DFT results

r2SCAN predicts that tellurium dioxide (P41212, #92) has an energy of formation of -0.97 eV per atom. As measured, TeO2 (tellurite, Pbca) has a formation enthalpy of -77.1 kcal/mol, or -1.11 eV/atom.
a learned potential, which relaxed it where DFT didn't gives MnCuAlAs2 (P-4m2) a volume, as a learned potential alone relaxes it of 19.30 Å³ per atom, a formation energy, as a learned potential alone relaxes it of -0.242 eV per atom and an energy above rivals, as a learned potential alone relaxes it of 156 meV per atom.
r2SCAN gives W4MnB5 (Cmcm, #63) a volume of 10.1 Å³ per atom.
r2SCAN predicts that CoHF3·H2O (P1, #1) has an energy of formation of -1.61 eV per atom.
PBE gives BaSiO2(OH)2 (Fdd2, #43) a volume of 12.6 Å³ per atom.
PBE gives antiperovskite Ti3InN a volume of 14.8 Å³ per atom.
r2SCAN predicts that Li2AgO2 (Immm) has an energy of formation of -1.28 eV per atom.
HSE06 gives Rb3Y2Ta3O12 (Cm, #8) a calculated band gap of 4.71 eV.
r2SCAN+rVV10 gives Li3Cd2Fe3S8 (Cc, #9) an energy of formation of -0.85 eV per atom.
r2SCAN gives BaTi2SnO6 (P4mm, #99) a density of 5.59 g/cm³, an energy above competing phases of 104 meV/atom and a cohesive energy of 6.06 eV/atom.
r2SCAN+U gives K2CoBr4 (P21/m, #11) a density of 3.22 g/cm³ and an energy above competing phases of -17 meV/atom.
r2SCAN gives Os3Al2Ge3 (P-1, #2) a density of 11.55 g/cm³, an energy above competing phases of 41 meV/atom and a cohesive energy of 5.63 eV/atom.
r2SCAN+rVV10 predicts that dicesium disulfide (Immm, #71) has a net moment of 0.00 μB per atom.
r2SCAN gives InTaO3 (Fd-3m, #227) an energy of formation of -2.44 eV per atom.
HSE06 predicts that barium hydride iodide (P4/nmm, #129) has a calculated band gap of 3.67 eV.
r2SCAN+U gives Ni3MnCl8 (R-3m) a density of 3.34 g/cm³ and an energy above competing phases of 9 meV/atom.
r2SCAN predicts that V2P2O7 (C2/m, #12) has a density of 3.74 g/cm³, an energy above competing phases of 71 meV/atom and a cohesive energy of 5.68 eV/atom.
r2SCAN gives CrH2IO6 (P1, #1) a largest atomic moment of 2.35 μB, a magnetisation of 0.00 T and a lead of parallel spins over the best other order of -6 meV per magnetic atom.
r2SCAN+U gives K2Ti3F12 (I4mm, #107) a largest atomic moment of 0.67 μB, a magnetisation of 0.00 T and a lead of parallel spins over the best other order of -17 meV per magnetic atom.
PBE gives TiWB4 (P6/mmm, #191) a density of 8.79 g/cm³, an energy above competing phases of 94 meV/atom, a cohesive energy of 7.05 eV/atom and a states at Fermi level of 0.34 per eV per atom.
r2SCANh predicts that lithium orthotitanate (Fmm2, #42) has a calculated band gap of 6.27 eV.
r2SCAN gives silver cyanide (R3m, #160) an electronic permittivity of 3.35, a lowest optical vibration at Γ of 132 cm⁻¹ and a highest vibration at Γ, with the longitudinal shift of 2228 cm⁻¹.
r2SCAN gives Cu2In2TiS4 (P42/mcm, #132) a density of 4.48 g/cm³, an energy above competing phases of 112 meV/atom and a cohesive energy of 3.96 eV/atom.
r2SCAN gives EuBe3Al2O7 (P3m1, #156) a density of 4.68 g/cm³, an energy above competing phases of 61 meV/atom and a cohesive energy of 6.21 eV/atom.